Compound; System; Method; Remark; Result
aluminum(111)/MoSi2N4 monolayer; -; r2SCAN+rVV10; -; "unrelaxed work of separation 0.322 J/m²; spacing 3.513 Å; work function of the contact 4.129 eV; change of vacuum level on adding the sheet -0.423 eV"
Pd(111) on Ta-ended TaN(0001) (ε-TaN structure); -; r2SCAN+rVV10; -; spacing 1.92 Å
a-Zr0.8Ta0.2O2.1/silicon; -; dielectric-dependent PBE0; "a learned potential made the glass; this method failed its lab check"; calculated insulator gap 5.548 eV
N in place of Si at the interface of SiO2 on Si(001), rough model; 1.69×10¹⁴ per cm²; r2SCAN; "another sort of site lies lower; a lone dopant may differ; an idealized interface; this method failed its lab check"; potential step from the dopant (rise of SiO2's bands against Si's) -0.06 eV